Computed values

compound & system & method & remark & net growth per cycle (GPC) of Co at 200 °C [atoms/nm²] & net growth per cycle (GPC) of Si at 200 °C [atoms/nm²] & net growth per cycle (GPC) of Co at 300 °C [atoms/nm²] & net growth per cycle (GPC) of Si at 300 °C [atoms/nm²] & net growth per cycle (GPC) of Co at 400 °C [atoms/nm²] & net growth per cycle (GPC) of Si at 400 °C [atoms/nm²] \\
\hline
thermal ALD of CoSi2 on Co/Si-terminated CoSi2(110) from Co(iPr-amd)2, then SiH4, then H2 & doses: 10 Pa for 2 s then 100 Pa for 10 s then 100 Pa for 10 s, with 5 s purges, iPr-amd: N,N'-diisopropylacetamidinate & a mean-field microkinetic model on RPBE//rev-vdW-DF2 (worse than guessing on published processes) & this model missed its lab check; the precursor already loosens a ligand as it lands; the model has no sink for the precursor's carbon, so any that stays limits growth; the precursor may be bound too weakly, as this method favours another spin; no growth of CoSi2; that may be false, as this functional puts deposition too far uphill & 0.00 & 0.00 & 0.00 & 0.00 & 0.00 & 0.00 \\